First-principles data

## In-Ga-Zn oxide (amorphous, 1:3:2 metal atomic ratio), Ga atom (neighbours O at 1.86, 1.88, 1.88 and 1.94 Å; nearest metal Ga at 3.04 Å; 3.99 Å from the defect) at an O vacancy with one H 3.6 Å away (charge 0; as H on metal; the missing O was bonded to 1 Ga and 3 Zn; the metals nearest to the vacant site are Zn at 1.4 Å, Ga at 1.8 Å, Ga at 3.2 Å, Zn at 3.4 Å and Ga at 3.6 Å)
r²SCAN results
remark: a learned potential made the glass; this form is never the stable one in HSE06
spin-up minus spin-down s-electron count in the atomic PAW sphere: 0.003 electrons
p-orbital spin population in the atom's PAW sphere: 0.002 electrons
atomic d spin population ρ$_{d}$ within the PAW radius: 0.000 electrons

## InGaZnO$_{4}$ (amorphous), In atom (neighbours O at 2.08, 2.11, 2.12, 2.18 and 2.21 Å; nearest metal Ga at 3.05 Å; 4.46 Å from the defect) at an O vacancy holding one H (charge 0; as H on metal; the missing O was bonded to 1 In, 1 Ga and 1 Zn; nearest metals Ga at 1.9 Å, Zn at 1.9 Å, In at 2.5 Å, Ga at 2.6 Å and In at 2.9 Å)
LAK on r²SCAN geometries results
remark: a learned potential made the glass; it may ionize in a larger cell; this form is never the stable one in HSE06
spin-up minus spin-down s-electron count in the atomic PAW sphere: 0.003 electrons
p-orbital spin population in the atom's PAW sphere: 0.002 electrons
atomic d spin population ρ$_{d}$ within the PAW radius: 0.001 electrons

## In-Ga-Zn oxide (amorphous, 1:4:1 metal atomic ratio), H atom (neighbours Ga at 1.60 Å (which has 3 O), Ga at 2.07 Å (3 O); nearest O at 2.62 and 2.81 Å) at an O vacancy holding one H (charge 0; as H on metal; the missing O was bonded to 2 Ga and 1 Zn; nearest metals Ga at 1.8 Å, Ga at 1.9 Å, Zn at 2.1 Å, Zn at 3.5 Å and In at 3.7 Å)
HSE06 on r²SCAN geometries results
remark: a learned potential made the glass; it may ionize in a larger cell; this form is never the stable one in HSE06
spin-up minus spin-down s-electron count in the atomic PAW sphere: -0.006 electrons

## In-Ga-Zn oxide (amorphous, 1:2:1 metal atomic ratio), Zn atom (neighbours O at 2.01, 2.04 and 2.13 Å; H at 1.76 Å; nearest metal Ga at 2.69 Å; 1.72 Å from the defect) at an O vacancy holding one H (charge 0; as H on metal; the missing O was bonded to 2 Ga and 1 Zn; nearest metals Zn at 1.7 Å, Ga at 1.9 Å, Ga at 1.9 Å, Ga at 3.1 Å and Zn at 3.3 Å)
HSE06 on r²SCAN geometries results
remark: a learned potential made the glass; it may ionize in a larger cell; this form is never the stable one in HSE06
spin-up minus spin-down s-electron count in the atomic PAW sphere: 0.035 electrons
p-orbital spin population in the atom's PAW sphere: 0.032 electrons
atomic d spin population ρ$_{d}$ within the PAW radius: 0.015 electrons

## a-InGaO (In:Ga = 1:5), In atom (neighbours O at 2.15, 2.15, 2.18, 2.20, 2.26 and 2.41 Å; nearest metal Ga at 2.98 Å; 4.31 Å from the defect) at an O vacancy holding one H (charge 0; as H on metal; the missing O was bonded to 4 Ga; nearest metals Ga at 1.9 Å, Ga at 2.1 Å, Ga at 2.5 Å, Ga at 2.5 Å and Ga at 2.6 Å)
LAK on r²SCAN geometries results
remark: a learned potential made the glass; it may ionize in a larger cell; this form is never the stable one in HSE06
spin-up minus spin-down s-electron count in the atomic PAW sphere: 0.005 electrons
p-orbital spin population in the atom's PAW sphere: 0.001 electrons
atomic d spin population ρ$_{d}$ within the PAW radius: 0.001 electrons

## Ga$_{2}$O$_{3}$ (amorphous), O atom (neighbours Ga at 1.86 Å (which has 4 O), Ga at 1.93 Å (5 O), Ga at 2.02 Å (5 O); 2.68 Å from the defect) at an O vacancy with one H 2.9 Å away (charge 0; as H on metal; the missing O was bonded to 3 Ga; the metals nearest to the vacant site are Ga at 1.4 Å, Ga at 1.8 Å, Ga at 2.6 Å, Ga at 3.4 Å and Ga at 3.5 Å)
LAK on r²SCAN geometries results
remark: a learned potential made the glass; this form is never the stable one in HSE06
spin-up minus spin-down s-electron count in the atomic PAW sphere: 0.011 electrons
p-orbital spin population in the atom's PAW sphere: 0.122 electrons

## In-Ga-Zn oxide (amorphous, 5:1:6 metal atomic ratio), H atom (neighbours In at 1.78 Å (which has 4 O); nearest O at 2.45 and 2.47 Å) at an O vacancy with one H 2.7 Å away (charge 0; as H on metal; the missing O was bonded to 2 In and 2 Zn; the metals nearest to the vacant site are In at 2.0 Å, Zn at 2.0 Å, In at 2.2 Å, Zn at 2.7 Å and Ga at 3.6 Å)
r²SCAN results
remark: a learned potential made the glass; this form is never the stable one in HSE06
spin-up minus spin-down s-electron count in the atomic PAW sphere: 0.018 electrons

## amorphous In-Ga-Zn oxide (In:Ga:Zn = 1:3:6), Zn atom (neighbours O at 1.95, 1.98 and 2.08 Å; H at 1.76 Å; nearest metal Zn at 2.82 Å; 1.76 Å from the defect) at an O vacancy holding one H (charge 0; as H on metal; the missing O was bonded to 1 Ga and 3 Zn; nearest metals Zn at 1.8 Å, Zn at 2.0 Å, Ga at 2.2 Å, Zn at 2.5 Å and Zn at 3.2 Å)
HSE06 on r²SCAN geometries results
remark: a learned potential made the glass; this form is never the stable one in HSE06
spin-up minus spin-down s-electron count in the atomic PAW sphere: 0.005 electrons
p-orbital spin population in the atom's PAW sphere: 0.007 electrons
atomic d spin population ρ$_{d}$ within the PAW radius: 0.002 electrons

## amorphous In-Ga-Zn oxide (In:Ga:Zn = 4:1:1), In atom (neighbours O at 2.09, 2.13, 2.15, 2.20 and 2.26 Å; nearest metal Zn at 3.15 Å; 2.28 Å from the defect) at an O vacancy with one H 2.9 Å away (charge 0; as H on metal; the missing O was bonded to 3 In and 1 Zn; the metals nearest to the vacant site are In at 2.1 Å, In at 2.2 Å, Zn at 2.3 Å, In at 2.3 Å and In at 3.6 Å)
LAK on r²SCAN geometries results
remark: a learned potential made the glass; it may ionize in a larger cell; this form is never the stable one in HSE06
spin-up minus spin-down s-electron count in the atomic PAW sphere: 0.006 electrons
p-orbital spin population in the atom's PAW sphere: 0.000 electrons
atomic d spin population ρ$_{d}$ within the PAW radius: 0.002 electrons

## In-Ga-Zn oxide (amorphous, 2:1:1 metal atomic ratio), In atom (neighbours O at 2.02, 2.07, 2.08 and 2.27 Å; H at 2.44 Å; nearest metal Zn at 2.97 Å; 2.26 Å from the defect) at an O vacancy with one H 2.0 Å away (charge 0; as H on metal; the missing O was bonded to 1 In, 1 Ga and 1 Zn; the metals nearest to the vacant site are Ga at 1.7 Å, In at 2.3 Å, Zn at 2.6 Å, Zn at 2.9 Å and Ga at 3.4 Å)
HSE06 on r²SCAN geometries results
remark: a learned potential made the glass; this form is never the stable one in HSE06
spin-up minus spin-down s-electron count in the atomic PAW sphere: 0.005 electrons
p-orbital spin population in the atom's PAW sphere: 0.013 electrons
atomic d spin population ρ$_{d}$ within the PAW radius: 0.009 electrons

## In-Ga-Zn oxide (amorphous, 2:3:1 metal atomic ratio), In atom (neighbours O at 2.09, 2.11, 2.16, 2.16 and 2.44 Å; nearest metal Ga at 3.24 Å; 2.3 Å from the defect) at an O vacancy with one H 3.4 Å away (charge 0; as H on metal; the missing O was bonded to 2 In and 2 Ga; the metals nearest to the vacant site are In at 2.2 Å, In at 2.3 Å, Zn at 2.4 Å, In at 2.7 Å and Ga at 3.2 Å)
LAK on r²SCAN geometries results
remark: a learned potential made the glass; this form is never the stable one in HSE06
spin-up minus spin-down s-electron count in the atomic PAW sphere: 0.047 electrons
p-orbital spin population in the atom's PAW sphere: 0.019 electrons
atomic d spin population ρ$_{d}$ within the PAW radius: 0.005 electrons